| Compound | Symmetry | System | Method | Mean electron mass [electron masses] |
|---|---|---|---|---|
| carbon disulfide | Pbcn | at 2 gigapascals | rVV10 | 0.98 |